| Compound | Symmetry | Case | Theory | Remark | Result |
|---|---|---|---|---|---|
| tetragonal BeCdSi2As4 | I-4, no. 82 | temperature: 300, mass of: Cd, mass: 65.4 | Boltzmann equation in r2SCAN, with Cd's mass set to 65.4 | - | κ_l,avg (300 K, BTE, r2SCAN, mass of one element modified) 21.79 W/mK; maximum directional κ_L at room temperature from the r2SCAN phonon Boltzmann transport equation with one element's mass modified 23.03 W/mK; lowest directional κ_L at room temperature (r2SCAN, phonon BTE, mass of one element altered) 19.31 W/mK; ratio of maximum to minimum directional lattice thermal conductivity at room temperature from the Boltzmann transport equation with r2SCAN and an altered atomic mass for one element 1.19; r2SCAN BTE isotope-pure κ_ph at room temperature, averaged over directions, with one element assigned a different mass 22.24 W/mK; average phonon linewidth-to-frequency ratio at room temperature from the r2SCAN Boltzmann transport equation with the mass of one element modified 0.50 % |
| chalcopyrite BeSiAs2 | I-42d, no. 122 | temperature: 300, mass of: Be, mass: 43.5 | Boltzmann equation in r2SCAN+rVV10, with Be's mass set to 43.5 | - | κ_l,avg (300 K, BTE, r2SCAN, mass of one element modified) 63.60 W/mK; maximum directional κ_L at room temperature from the r2SCAN phonon Boltzmann transport equation with one element's mass modified 65.53 W/mK; lowest directional κ_L at room temperature (r2SCAN, phonon BTE, mass of one element altered) 59.74 W/mK; ratio of maximum to minimum directional lattice thermal conductivity at room temperature from the Boltzmann transport equation with r2SCAN and an altered atomic mass for one element 1.10; r2SCAN BTE isotope-pure κ_ph at room temperature, averaged over directions, with one element assigned a different mass 63.81 W/mK; average phonon linewidth-to-frequency ratio at room temperature from the r2SCAN Boltzmann transport equation with the mass of one element modified 0.29 % |
| chalcopyrite CuBSe2 | - | temperature: 300, mass of: B, mass: 1.0 | Boltzmann equation in r2SCAN, with B's mass set to 1 | - | κ_l,avg (300 K, BTE, r2SCAN, mass of one element modified) 7.64 W/mK; maximum directional κ_L at room temperature from the r2SCAN phonon Boltzmann transport equation with one element's mass modified 8.50 W/mK; lowest directional κ_L at room temperature (r2SCAN, phonon BTE, mass of one element altered) 7.22 W/mK; ratio of maximum to minimum directional lattice thermal conductivity at room temperature from the Boltzmann transport equation with r2SCAN and an altered atomic mass for one element 1.18; r2SCAN BTE isotope-pure κ_ph at room temperature, averaged over directions, with one element assigned a different mass 7.76 W/mK; average phonon linewidth-to-frequency ratio at room temperature from the r2SCAN Boltzmann transport equation with the mass of one element modified 1.51 % |
| Zn3SeS2 | Cc | temperature: 300, mass of: Se, mass: 32.1 | Boltzmann equation in r2SCAN, with Se's mass set to 32.1 | - | κ_l,avg (300 K, BTE, r2SCAN, mass of one element modified) 28.52 W/mK; maximum directional κ_L at room temperature from the r2SCAN phonon Boltzmann transport equation with one element's mass modified 30.11 W/mK; lowest directional κ_L at room temperature (r2SCAN, phonon BTE, mass of one element altered) 27.24 W/mK; ratio of maximum to minimum directional lattice thermal conductivity at room temperature from the Boltzmann transport equation with r2SCAN and an altered atomic mass for one element 1.11; r2SCAN BTE isotope-pure κ_ph at room temperature, averaged over directions, with one element assigned a different mass 30.96 W/mK; average phonon linewidth-to-frequency ratio at room temperature from the r2SCAN Boltzmann transport equation with the mass of one element modified 1.77 % |
| MgGa2SnN4 | I-42m | temperature: 300, mass of: N, mass: 75.0 | Boltzmann equation in r2SCAN+rVV10, with N's mass set to 75 | - | κ_l,avg (300 K, BTE, r2SCAN, mass of one element modified) 54.02 W/mK; maximum directional κ_L at room temperature from the r2SCAN phonon Boltzmann transport equation with one element's mass modified 54.40 W/mK; lowest directional κ_L at room temperature (r2SCAN, phonon BTE, mass of one element altered) 53.83 W/mK; ratio of maximum to minimum directional lattice thermal conductivity at room temperature from the Boltzmann transport equation with r2SCAN and an altered atomic mass for one element 1.01; r2SCAN BTE isotope-pure κ_ph at room temperature, averaged over directions, with one element assigned a different mass 56.16 W/mK; average phonon linewidth-to-frequency ratio at room temperature from the r2SCAN Boltzmann transport equation with the mass of one element modified 0.26 % |
| tetragonal CuZn2AlSe4 | I-42m, no. 121 | temperature: 300, mass of: Se, mass: 127.6 | Boltzmann equation in r2SCAN, with Se's mass set to 127.6 | - | κ_l,avg (300 K, BTE, r2SCAN, mass of one element modified) 10.32 W/mK; maximum directional κ_L at room temperature from the r2SCAN phonon Boltzmann transport equation with one element's mass modified 10.79 W/mK; lowest directional κ_L at room temperature (r2SCAN, phonon BTE, mass of one element altered) 10.08 W/mK; ratio of maximum to minimum directional lattice thermal conductivity at room temperature from the Boltzmann transport equation with r2SCAN and an altered atomic mass for one element 1.07; r2SCAN BTE isotope-pure κ_ph at room temperature, averaged over directions, with one element assigned a different mass 10.58 W/mK; average phonon linewidth-to-frequency ratio at room temperature from the r2SCAN Boltzmann transport equation with the mass of one element modified 1.16 % |
| wurtzite cadmium sulphide | P63mc, no. 186 | temperature: 300, mass of: S, mass: 2.0 | Boltzmann equation in r2SCAN, with S's mass set to 2 | - | κ_l,avg (300 K, BTE, r2SCAN, mass of one element modified) 15.87 W/mK; maximum directional κ_L at room temperature from the r2SCAN phonon Boltzmann transport equation with one element's mass modified 18.28 W/mK; lowest directional κ_L at room temperature (r2SCAN, phonon BTE, mass of one element altered) 14.66 W/mK; ratio of maximum to minimum directional lattice thermal conductivity at room temperature from the Boltzmann transport equation with r2SCAN and an altered atomic mass for one element 1.25; r2SCAN BTE isotope-pure κ_ph at room temperature, averaged over directions, with one element assigned a different mass 16.79 W/mK; average phonon linewidth-to-frequency ratio at room temperature from the r2SCAN Boltzmann transport equation with the mass of one element modified 1.44 % |
| Y2O2Se | P-3m1 | temperature: 300, mass of: Y, mass: 232.0 | Boltzmann equation in r2SCAN, with Y's mass set to 232 | - | κ_l,avg (300 K, BTE, r2SCAN, mass of one element modified) 12.62 W/mK; maximum directional κ_L at room temperature from the r2SCAN phonon Boltzmann transport equation with one element's mass modified 14.38 W/mK; lowest directional κ_L at room temperature (r2SCAN, phonon BTE, mass of one element altered) 9.11 W/mK; ratio of maximum to minimum directional lattice thermal conductivity at room temperature from the Boltzmann transport equation with r2SCAN and an altered atomic mass for one element 1.58; r2SCAN BTE isotope-pure κ_ph at room temperature, averaged over directions, with one element assigned a different mass 12.77 W/mK; average phonon linewidth-to-frequency ratio at room temperature from the r2SCAN Boltzmann transport equation with the mass of one element modified 0.88 % |
| tetragonal AgZn2AlTe4 | I-42m, no. 121 | temperature: 300, mass of: Te, mass: 79.0 | Boltzmann equation in r2SCAN+rVV10, with Te's mass set to 79 | - | κ_l,avg (300 K, BTE, r2SCAN, mass of one element modified) 3.99 W/mK; maximum directional κ_L at room temperature from the r2SCAN phonon Boltzmann transport equation with one element's mass modified 4.15 W/mK; lowest directional κ_L at room temperature (r2SCAN, phonon BTE, mass of one element altered) 3.68 W/mK; ratio of maximum to minimum directional lattice thermal conductivity at room temperature from the Boltzmann transport equation with r2SCAN and an altered atomic mass for one element 1.13; r2SCAN BTE isotope-pure κ_ph at room temperature, averaged over directions, with one element assigned a different mass 4.04 W/mK; average phonon linewidth-to-frequency ratio at room temperature from the r2SCAN Boltzmann transport equation with the mass of one element modified 1.86 % |
| tetragonal Al2GeTe | I-42d, no. 122 | temperature: 300, mass of: Al, mass: 69.7 | Boltzmann equation in r2SCAN, with Al's mass set to 69.7 | - | κ_l,avg (300 K, BTE, r2SCAN, mass of one element modified) 13.52 W/mK; maximum directional κ_L at room temperature from the r2SCAN phonon Boltzmann transport equation with one element's mass modified 13.67 W/mK; lowest directional κ_L at room temperature (r2SCAN, phonon BTE, mass of one element altered) 13.21 W/mK; ratio of maximum to minimum directional lattice thermal conductivity at room temperature from the Boltzmann transport equation with r2SCAN and an altered atomic mass for one element 1.04; r2SCAN BTE isotope-pure κ_ph at room temperature, averaged over directions, with one element assigned a different mass 13.87 W/mK; average phonon linewidth-to-frequency ratio at room temperature from the r2SCAN Boltzmann transport equation with the mass of one element modified 0.77 % |
| wurtzite magnesium telluride | P63mc, no. 186 | temperature: 300, mass of: Te, mass: 32.0 | Boltzmann equation in r2SCAN, with Te's mass set to 32 | - | κ_l,avg (300 K, BTE, r2SCAN, mass of one element modified) 19.29 W/mK; maximum directional κ_L at room temperature from the r2SCAN phonon Boltzmann transport equation with one element's mass modified 19.40 W/mK; lowest directional κ_L at room temperature (r2SCAN, phonon BTE, mass of one element altered) 19.24 W/mK; ratio of maximum to minimum directional lattice thermal conductivity at room temperature from the Boltzmann transport equation with r2SCAN and an altered atomic mass for one element 1.01; r2SCAN BTE isotope-pure κ_ph at room temperature, averaged over directions, with one element assigned a different mass 20.06 W/mK; average phonon linewidth-to-frequency ratio at room temperature from the r2SCAN Boltzmann transport equation with the mass of one element modified 1.03 % |
| rhombohedral LuZn3GaO6 | R3m, no. 160 | temperature: 300, mass of: Lu, mass: 66.0 | Boltzmann equation in r2SCAN, with Lu's mass set to 66 | - | κ_l,avg (300 K, BTE, r2SCAN, mass of one element modified) 18.32 W/mK; maximum directional κ_L at room temperature from the r2SCAN phonon Boltzmann transport equation with one element's mass modified 22.61 W/mK; lowest directional κ_L at room temperature (r2SCAN, phonon BTE, mass of one element altered) 9.75 W/mK; ratio of maximum to minimum directional lattice thermal conductivity at room temperature from the Boltzmann transport equation with r2SCAN and an altered atomic mass for one element 2.32; r2SCAN BTE isotope-pure κ_ph at room temperature, averaged over directions, with one element assigned a different mass 19.02 W/mK; average phonon linewidth-to-frequency ratio at room temperature from the r2SCAN Boltzmann transport equation with the mass of one element modified 1.40 % |
| orthorhombic RuSi2 | Cmce, no. 64 | temperature: 300, mass of: Ru, mass: 55.8 | Boltzmann equation in r2SCAN, with Ru's mass set to 55.8 | - | κ_l,avg (300 K, BTE, r2SCAN, mass of one element modified) 24.29 W/mK; maximum directional κ_L at room temperature from the r2SCAN phonon Boltzmann transport equation with one element's mass modified 25.36 W/mK; lowest directional κ_L at room temperature (r2SCAN, phonon BTE, mass of one element altered) 23.40 W/mK; ratio of maximum to minimum directional lattice thermal conductivity at room temperature from the Boltzmann transport equation with r2SCAN and an altered atomic mass for one element 1.08; r2SCAN BTE isotope-pure κ_ph at room temperature, averaged over directions, with one element assigned a different mass 25.80 W/mK; average phonon linewidth-to-frequency ratio at room temperature from the r2SCAN Boltzmann transport equation with the mass of one element modified 0.31 % |
| trigonal silicon diselenide (SiSe2) | P-3m1, no. 164 | temperature: 300, mass of: Se, mass: 32.1 | Boltzmann equation in r2SCAN+rVV10, with Se's mass set to 32.1 | - | κ_l,avg (300 K, BTE, r2SCAN, mass of one element modified) 17.33 W/mK; maximum directional κ_L at room temperature from the r2SCAN phonon Boltzmann transport equation with one element's mass modified 24.45 W/mK; lowest directional κ_L at room temperature (r2SCAN, phonon BTE, mass of one element altered) 3.09 W/mK; ratio of maximum to minimum directional lattice thermal conductivity at room temperature from the Boltzmann transport equation with r2SCAN and an altered atomic mass for one element 7.91; r2SCAN BTE isotope-pure κ_ph at room temperature, averaged over directions, with one element assigned a different mass 17.81 W/mK; average phonon linewidth-to-frequency ratio at room temperature from the r2SCAN Boltzmann transport equation with the mass of one element modified 1.29 % |
| rhombohedral AgAsO3 | R-3, no. 148 | temperature: 300, mass of: Ag, mass: 23.0 | Boltzmann equation in r2SCAN, with Ag's mass set to 23 | - | κ_l,avg (300 K, BTE, r2SCAN, mass of one element modified) 5.06 W/mK; maximum directional κ_L at room temperature from the r2SCAN phonon Boltzmann transport equation with one element's mass modified 6.42 W/mK; lowest directional κ_L at room temperature (r2SCAN, phonon BTE, mass of one element altered) 2.34 W/mK; ratio of maximum to minimum directional lattice thermal conductivity at room temperature from the Boltzmann transport equation with r2SCAN and an altered atomic mass for one element 2.75; r2SCAN BTE isotope-pure κ_ph at room temperature, averaged over directions, with one element assigned a different mass 5.06 W/mK; average phonon linewidth-to-frequency ratio at room temperature from the r2SCAN Boltzmann transport equation with the mass of one element modified 3.46 % |
| tetragonal Cd3BeS4 | I-42m, no. 121 | temperature: 300, grain: 20, mass of: Be, mass: 112.4 | Boltzmann equation in r2SCAN, with Be's mass set to 112.4 | - | κ_l,avg (300 K, BTE, r2SCAN, mass of one element modified) 8.70 W/mK; maximum directional κ_L at room temperature from the r2SCAN phonon Boltzmann transport equation with one element's mass modified 8.94 W/mK; lowest directional κ_L at room temperature (r2SCAN, phonon BTE, mass of one element altered) 8.22 W/mK; ratio of maximum to minimum directional lattice thermal conductivity at room temperature from the Boltzmann transport equation with r2SCAN and an altered atomic mass for one element 1.09; r2SCAN BTE isotope-pure κ_ph at room temperature, averaged over directions, with one element assigned a different mass 8.91 W/mK; average phonon linewidth-to-frequency ratio at room temperature from the r2SCAN Boltzmann transport equation with the mass of one element modified 0.98 % |
| NaCl-type calcium telluride | - | temperature: 300, mass of: Ca, mass: 118.0 | Boltzmann equation in r2SCAN, with Ca's mass set to 118 | - | κ_l,avg (300 K, BTE, r2SCAN, mass of one element modified) 9.85 W/mK; maximum directional κ_L at room temperature from the r2SCAN phonon Boltzmann transport equation with one element's mass modified 9.85 W/mK; lowest directional κ_L at room temperature (r2SCAN, phonon BTE, mass of one element altered) 9.85 W/mK; ratio of maximum to minimum directional lattice thermal conductivity at room temperature from the Boltzmann transport equation with r2SCAN and an altered atomic mass for one element 1.00; r2SCAN BTE isotope-pure κ_ph at room temperature, averaged over directions, with one element assigned a different mass 10.31 W/mK; average phonon linewidth-to-frequency ratio at room temperature from the r2SCAN Boltzmann transport equation with the mass of one element modified 0.96 % |
| 9R-BaGeO3 | R-3m | temperature: 300, mass of: O, mass: 1.0 | Boltzmann equation in r2SCAN, with O's mass set to 1 | - | κ_l,avg (300 K, BTE, r2SCAN, mass of one element modified) 8.79 W/mK; maximum directional κ_L at room temperature from the r2SCAN phonon Boltzmann transport equation with one element's mass modified 8.80 W/mK; lowest directional κ_L at room temperature (r2SCAN, phonon BTE, mass of one element altered) 8.77 W/mK; ratio of maximum to minimum directional lattice thermal conductivity at room temperature from the Boltzmann transport equation with r2SCAN and an altered atomic mass for one element 1.00; r2SCAN BTE isotope-pure κ_ph at room temperature, averaged over directions, with one element assigned a different mass 9.14 W/mK; average phonon linewidth-to-frequency ratio at room temperature from the r2SCAN Boltzmann transport equation with the mass of one element modified 1.03 % |
| double perovskite barium zinc tungstate | - | temperature: 300, mass of: W, mass: 92.9 | Boltzmann equation in r2SCAN, with W's mass set to 92.9 | - | κ_l,avg (300 K, BTE, r2SCAN, mass of one element modified) 4.31 W/mK; maximum directional κ_L at room temperature from the r2SCAN phonon Boltzmann transport equation with one element's mass modified 4.31 W/mK; lowest directional κ_L at room temperature (r2SCAN, phonon BTE, mass of one element altered) 4.31 W/mK; ratio of maximum to minimum directional lattice thermal conductivity at room temperature from the Boltzmann transport equation with r2SCAN and an altered atomic mass for one element 1.00; r2SCAN BTE isotope-pure κ_ph at room temperature, averaged over directions, with one element assigned a different mass 4.35 W/mK; average phonon linewidth-to-frequency ratio at room temperature from the r2SCAN Boltzmann transport equation with the mass of one element modified 2.34 % |
| tetragonal magnesium thiogallate (MgGa2S4) | I-4, no. 82 | temperature: 300, mass of: Ga, mass: 27.0 | Boltzmann equation in r2SCAN+rVV10, with Ga's mass set to 27 | - | κ_l,avg (300 K, BTE, r2SCAN, mass of one element modified) 12.12 W/mK; maximum directional κ_L at room temperature from the r2SCAN phonon Boltzmann transport equation with one element's mass modified 14.99 W/mK; lowest directional κ_L at room temperature (r2SCAN, phonon BTE, mass of one element altered) 10.69 W/mK; ratio of maximum to minimum directional lattice thermal conductivity at room temperature from the Boltzmann transport equation with r2SCAN and an altered atomic mass for one element 1.40; r2SCAN BTE isotope-pure κ_ph at room temperature, averaged over directions, with one element assigned a different mass 12.31 W/mK; average phonon linewidth-to-frequency ratio at room temperature from the r2SCAN Boltzmann transport equation with the mass of one element modified 0.80 % |
| Sr2ErBiO6 | P21/c | temperature: 300, mass of: Er, mass: 88.9 | Boltzmann equation in r2SCAN, with Er's mass set to 88.9 | - | κ_l,avg (300 K, BTE, r2SCAN, mass of one element modified) 3.83 W/mK; maximum directional κ_L at room temperature from the r2SCAN phonon Boltzmann transport equation with one element's mass modified 4.13 W/mK; lowest directional κ_L at room temperature (r2SCAN, phonon BTE, mass of one element altered) 3.55 W/mK; ratio of maximum to minimum directional lattice thermal conductivity at room temperature from the Boltzmann transport equation with r2SCAN and an altered atomic mass for one element 1.17; r2SCAN BTE isotope-pure κ_ph at room temperature, averaged over directions, with one element assigned a different mass 3.83 W/mK; average phonon linewidth-to-frequency ratio at room temperature from the r2SCAN Boltzmann transport equation with the mass of one element modified 2.80 % |
| monoclinic Cu2SiS3 | Cc, no. 9 | temperature: 300, mass of: S, mass: 127.6 | Boltzmann equation in r2SCAN, with S's mass set to 127.6 | - | κ_l,avg (300 K, BTE, r2SCAN, mass of one element modified) 4.40 W/mK; maximum directional κ_L at room temperature from the r2SCAN phonon Boltzmann transport equation with one element's mass modified 5.01 W/mK; lowest directional κ_L at room temperature (r2SCAN, phonon BTE, mass of one element altered) 4.08 W/mK; ratio of maximum to minimum directional lattice thermal conductivity at room temperature from the Boltzmann transport equation with r2SCAN and an altered atomic mass for one element 1.23; r2SCAN BTE isotope-pure κ_ph at room temperature, averaged over directions, with one element assigned a different mass 4.44 W/mK; average phonon linewidth-to-frequency ratio at room temperature from the r2SCAN Boltzmann transport equation with the mass of one element modified 2.41 % |
| AgMgGaTe3 | C2221 | temperature: 300, mass of: Ag, mass: 63.5 | Boltzmann equation in r2SCAN+rVV10, with Ag's mass set to 63.5 | - | κ_l,avg (300 K, BTE, r2SCAN, mass of one element modified) 2.48 W/mK; maximum directional κ_L at room temperature from the r2SCAN phonon Boltzmann transport equation with one element's mass modified 2.83 W/mK; lowest directional κ_L at room temperature (r2SCAN, phonon BTE, mass of one element altered) 2.09 W/mK; ratio of maximum to minimum directional lattice thermal conductivity at room temperature from the Boltzmann transport equation with r2SCAN and an altered atomic mass for one element 1.35; r2SCAN BTE isotope-pure κ_ph at room temperature, averaged over directions, with one element assigned a different mass 2.51 W/mK; average phonon linewidth-to-frequency ratio at room temperature from the r2SCAN Boltzmann transport equation with the mass of one element modified 2.06 % |
| cubic Cr4SnS8 | F-43m, no. 216 | temperature: 300, mass of: Sn, mass: 28.1 | Boltzmann equation in r2SCAN, with Sn's mass set to 28.1 | without scattering by spins | κ_l,avg (300 K, BTE, r2SCAN, mass of one element modified) 14.36 W/mK; maximum directional κ_L at room temperature from the r2SCAN phonon Boltzmann transport equation with one element's mass modified 14.36 W/mK; lowest directional κ_L at room temperature (r2SCAN, phonon BTE, mass of one element altered) 14.36 W/mK; ratio of maximum to minimum directional lattice thermal conductivity at room temperature from the Boltzmann transport equation with r2SCAN and an altered atomic mass for one element 1.00; r2SCAN BTE isotope-pure κ_ph at room temperature, averaged over directions, with one element assigned a different mass 14.54 W/mK; lattice thermal conductivity along the a axis at room temperature from the Boltzmann transport equation in r2SCAN with the atomic mass of one element changed 14.36 W/mK |
| chalcopyrite lithium indium telluride | I-42d, no. 122 | temperature: 300, mass of: Li, mass: 107.9 | Boltzmann equation in r2SCAN+rVV10, with Li's mass set to 107.9 | - | κ_l,avg (300 K, BTE, r2SCAN, mass of one element modified) 2.54 W/mK; maximum directional κ_L at room temperature from the r2SCAN phonon Boltzmann transport equation with one element's mass modified 2.98 W/mK; lowest directional κ_L at room temperature (r2SCAN, phonon BTE, mass of one element altered) 2.32 W/mK; ratio of maximum to minimum directional lattice thermal conductivity at room temperature from the Boltzmann transport equation with r2SCAN and an altered atomic mass for one element 1.29; r2SCAN BTE isotope-pure κ_ph at room temperature, averaged over directions, with one element assigned a different mass 2.59 W/mK; average phonon linewidth-to-frequency ratio at room temperature from the r2SCAN Boltzmann transport equation with the mass of one element modified 1.60 % |
| rhombohedral Mn2CrSbO6 | R3, no. 146 | temperature: 300, mass of: Mn, mass: 300.0 | Boltzmann equation in r2SCAN, with Mn's mass set to 300 | without scattering by spins | κ_l,avg (300 K, BTE, r2SCAN, mass of one element modified) 6.97 W/mK; maximum directional κ_L at room temperature from the r2SCAN phonon Boltzmann transport equation with one element's mass modified 7.53 W/mK; lowest directional κ_L at room temperature (r2SCAN, phonon BTE, mass of one element altered) 5.87 W/mK; ratio of maximum to minimum directional lattice thermal conductivity at room temperature from the Boltzmann transport equation with r2SCAN and an altered atomic mass for one element 1.28; r2SCAN BTE isotope-pure κ_ph at room temperature, averaged over directions, with one element assigned a different mass 6.99 W/mK; lattice thermal conductivity along the a axis at room temperature from the Boltzmann transport equation in r2SCAN with the atomic mass of one element changed 7.53 W/mK |
| tetragonal CdIn2GeN4 | I-42m, no. 121 | temperature: 300, mass of: N, mass: 100.0 | Boltzmann equation in r2SCAN+rVV10, with N's mass set to 100 | - | κ_l,avg (300 K, BTE, r2SCAN, mass of one element modified) 22.06 W/mK; maximum directional κ_L at room temperature from the r2SCAN phonon Boltzmann transport equation with one element's mass modified 22.22 W/mK; lowest directional κ_L at room temperature (r2SCAN, phonon BTE, mass of one element altered) 21.74 W/mK; ratio of maximum to minimum directional lattice thermal conductivity at room temperature from the Boltzmann transport equation with r2SCAN and an altered atomic mass for one element 1.02; r2SCAN BTE isotope-pure κ_ph at room temperature, averaged over directions, with one element assigned a different mass 22.32 W/mK; average phonon linewidth-to-frequency ratio at room temperature from the r2SCAN Boltzmann transport equation with the mass of one element modified 0.49 % |
| tetragonal AgZn2GaSe4 | I-42m, no. 121 | temperature: 300, mass of: Ag, mass: 63.5 | Boltzmann equation in r2SCAN, with Ag's mass set to 63.5 | - | κ_l,avg (300 K, BTE, r2SCAN, mass of one element modified) 3.94 W/mK; maximum directional κ_L at room temperature from the r2SCAN phonon Boltzmann transport equation with one element's mass modified 3.99 W/mK; lowest directional κ_L at room temperature (r2SCAN, phonon BTE, mass of one element altered) 3.84 W/mK; ratio of maximum to minimum directional lattice thermal conductivity at room temperature from the Boltzmann transport equation with r2SCAN and an altered atomic mass for one element 1.04; r2SCAN BTE isotope-pure κ_ph at room temperature, averaged over directions, with one element assigned a different mass 3.98 W/mK; average phonon linewidth-to-frequency ratio at room temperature from the r2SCAN Boltzmann transport equation with the mass of one element modified 1.90 % |
| orthorhombic Zn3Hf2O7 | Cmc21, no. 36 | temperature: 300, mass of: Hf, mass: 47.9 | Boltzmann equation in r2SCAN, with Hf's mass set to 47.9 | - | κ_l,avg (300 K, BTE, r2SCAN, mass of one element modified) 3.71 W/mK; maximum directional κ_L at room temperature from the r2SCAN phonon Boltzmann transport equation with one element's mass modified 3.80 W/mK; lowest directional κ_L at room temperature (r2SCAN, phonon BTE, mass of one element altered) 3.64 W/mK; ratio of maximum to minimum directional lattice thermal conductivity at room temperature from the Boltzmann transport equation with r2SCAN and an altered atomic mass for one element 1.04; r2SCAN BTE isotope-pure κ_ph at room temperature, averaged over directions, with one element assigned a different mass 3.74 W/mK; average phonon linewidth-to-frequency ratio at room temperature from the r2SCAN Boltzmann transport equation with the mass of one element modified 3.15 % |
| ZnAl10O16 | R3m | temperature: 300, mass of: Zn, mass: 24.3 | Boltzmann equation in r2SCAN, with Zn's mass set to 24.3 | - | κ_l,avg (300 K, BTE, r2SCAN, mass of one element modified) 27.41 W/mK; maximum directional κ_L at room temperature from the r2SCAN phonon Boltzmann transport equation with one element's mass modified 27.85 W/mK; lowest directional κ_L at room temperature (r2SCAN, phonon BTE, mass of one element altered) 26.54 W/mK; ratio of maximum to minimum directional lattice thermal conductivity at room temperature from the Boltzmann transport equation with r2SCAN and an altered atomic mass for one element 1.05; r2SCAN BTE isotope-pure κ_ph at room temperature, averaged over directions, with one element assigned a different mass 27.48 W/mK; average phonon linewidth-to-frequency ratio at room temperature from the r2SCAN Boltzmann transport equation with the mass of one element modified 0.80 % |
| trigonal InGeSe3 | P-31m, no. 162 | temperature: 300, mass of: Se, mass: 127.6 | Boltzmann equation in r2SCAN+rVV10, with Se's mass set to 127.6 | - | κ_l,avg (300 K, BTE, r2SCAN, mass of one element modified) 3.25 W/mK; maximum directional κ_L at room temperature from the r2SCAN phonon Boltzmann transport equation with one element's mass modified 4.33 W/mK; lowest directional κ_L at room temperature (r2SCAN, phonon BTE, mass of one element altered) 1.11 W/mK; ratio of maximum to minimum directional lattice thermal conductivity at room temperature from the Boltzmann transport equation with r2SCAN and an altered atomic mass for one element 3.89; r2SCAN BTE isotope-pure κ_ph at room temperature, averaged over directions, with one element assigned a different mass 3.31 W/mK; average phonon linewidth-to-frequency ratio at room temperature from the r2SCAN Boltzmann transport equation with the mass of one element modified 1.82 % |
| tetragonal ordered ZnSe0.5S0.5 | P-4m2, no. 115 | temperature: 300, mass of: Zn, mass: 24.3 | Boltzmann equation in r2SCAN, with Zn's mass set to 24.3 | - | κ_l,avg (300 K, BTE, r2SCAN, mass of one element modified) 24.15 W/mK; maximum directional κ_L at room temperature from the r2SCAN phonon Boltzmann transport equation with one element's mass modified 25.51 W/mK; lowest directional κ_L at room temperature (r2SCAN, phonon BTE, mass of one element altered) 21.42 W/mK; ratio of maximum to minimum directional lattice thermal conductivity at room temperature from the Boltzmann transport equation with r2SCAN and an altered atomic mass for one element 1.19; r2SCAN BTE isotope-pure κ_ph at room temperature, averaged over directions, with one element assigned a different mass 25.68 W/mK; average phonon linewidth-to-frequency ratio at room temperature from the r2SCAN Boltzmann transport equation with the mass of one element modified 0.76 % |